Calculated properties

* orthorhombic GeS in Pnma, (001) surface: r2SCAN+rVV10 γ_surf 0.4 J/m²
* HfTi2N2 in Immm, (010) surface: DFT (r2SCAN) γ_surf 1.9 J/m²
* ZnAl2Se4 in Fd-3m, (100) surface: DFT (r2SCAN) γ_surf 0.5 J/m²
* ZnInGaSe4 in I-4, (101) surface: DFT (r2SCAN) γ_surf 0.6 J/m²
* (10-1)-oriented InGa3O6 surface in Cm: DFT (r2SCAN) (remark: may be polar) γ_surf 0.9 J/m²
* (110)-oriented FeIrO4 surface in I41md: DFT (r2SCAN) γ_surf 1.6 J/m²
* (123)-oriented AgCuHgSnTe4 surface in I-4: DFT (r2SCAN) γ_surf 0.3 J/m²
* (010)-oriented Cu2SiTe3 surface in Cc: DFT (r2SCAN) γ_surf 0.4 J/m²